DFT results

the gas-phase dissociative electron attachment e⁻ + HfCl3(acac) → HfCl2(acac)⁻ + Cl (acac: acetylacetonato) was studied in r2SCAN-D4//ωB97X-D3(BJ) (remark: not checked against measurements; a ground state's spin is unsure), where its Eth (thermochemical, 0 K) equals 3.41 eV.
Within r2SCAN+rVV10//rev-vdW-DF2, the reaction Co(cyclo[CCHCHCHCH])(Cp)* → Co(Cp)* + cyclo[CCHCHCHCH]* on Co/Si-terminated CoSi(100) (remark: the same calculation in rev-vdW-DF2 missed its lab check; the energy of spin polarization is rev-vdW-DF2's; the slab's lower magnetic state isn't used) is found to have an activation barrier relative to the adsorbed reactant of 0.98 eV.
the gas-phase reaction BH2(nPr) → BH3 + propene was studied in PBE0-D3(BJ)//ωB97M-V (remark: the same calculation in ωB97M-V missed its lab check; the saddle lies below the separated products), where its ΔH^‡(298 K), single step equals 72.3 kJ mol⁻¹.
Within rev-vdW-DF2, the surface reaction NH2(ads) + O(ads) → NH(ads) + OH(ads) on Mo(110) (remark: this method missed its lab check) is found to have a reaction barrier referenced to the separately adsorbed reactants of 1.00 eV.
The reaction SiMe2(NMe2)2 → SiMe2(NMe2)* + NMe2* (SiMe2(NMe2)2 = bis(dimethylamino)dimethylsilane) on amorphous-like RuO2 layer on Ru(0001) with 3.8 surface OH per nm² (modelling Ru's native oxide) (simulation cell cross-section 1.57 nm²) was studied in r2SCAN+rVV10 (remark: one patch of a glass that a learned potential made), where its Si–N separation at the saddle point for the bond that breaks equals 2.32 Å and its lower limit on the imaginary-mode wavenumber at the TS equals 169 cm-1.
Within PBEsol + defect scattering theory, a Zr-on-Al antisite defect in ZrAl [Cmcm] (remark: not checked against measurements) is found to have an orientationally averaged specific residual resistivity (dilute limit) of 40.5 μΩ cm per at.%.
A complex of the N interstitial and the H interstitial in m-hafnium dioxide (M_tot = 0 μ_B at q = 0, M_tot = 1 μ_B at q = -1) was studied in HISS (remark: one charge is never the lowest (negative U); this method missed its lab check), where its transition level ε(-/0) measured from the VBM equals 4.52 eV and its transition level ε(-/0) measured down from the CBM equals 2.06 eV.
Within r2SCAN+rVV10, substitutional defect Bi_S in an unsupported 1T-HfS2 sheet one monolayer thick (remark: such values missed their lab check) is found to have a transition level ε(-/0) measured from the VBM of 1.39 eV, a transition level ε(-/0) measured down from the CBM of 0.23 eV and an absolute (0/-1) transition level (vacuum level = 0) of -5.32 eV.
Within r2SCAN+rVV10//rev-vdW-DF2, the surface reaction Ta(CO)4* → Ta(CO)3* + CO* on the N termination of ε-phase TaN(10-11) (remark: this method puts whole depositions too far uphill) is found to have a reaction energy with each species adsorbed separately of -0.73 eV.
the reaction MoF5* + SiCl3* → MoF4* + SiCl3F* on Si-terminated tetragonal MoSi2(112) was studied in r2SCAN+rVV10//rev-vdW-DF2 (remark: the same calculation in rev-vdW-DF2 missed its lab check; a lower path, on which other bonds change too, may exist; further bonds break past the saddle), where its reaction barrier referenced to the separately adsorbed reactants equals 1.35 eV.
Within rev-vdW-DF2, the reaction cyclo[CCHCHCHCH]* → cyclo[CCCHCHCH]* + H* on Rh(211) (remark: this method missed its lab check) is found to have an activation barrier relative to the adsorbed reactant of 0.83 eV.
Within DD-PBE0 on HSE06 geometries, Cr on Ga's site in InGaZnO4 [P2/m] (Ga and Zn ordered in rows, charge +1, spin 1, about Cs symmetry) is found to have a spin population summed over all Cr atoms of 1.94 electrons, a spin population summed over all Ga atoms of 0.01 electrons, a spin population summed over all In atoms of 0.01 electrons, a spin population summed over all O atoms of 0.04 electrons and a spin population summed over all Zn atoms of 0.00 electrons.